{"formula": "AcZn₂PAs₂N₂", "sg": "Fmm2, #42", "xc": "r²SCAN", "remark": "doubtful: the cell and its end members may not have kept one structure", "ΔE_mix vs. I4̄2m AcZn₂PN₄ and I4̄2m AcZn₂PAs₄ [meV/atom]": 180.6}
{"formula": "AcZn2PAsN3", "sg": "Cm", "xc": "PBEsol", "remark": "doubtful: the cell and its end members may not have kept one structure", "ΔE_mix vs. I4̄2m AcZn₂PN₄ and I4̄2m AcZn₂PAs₄ [meV/atom]": 40.63}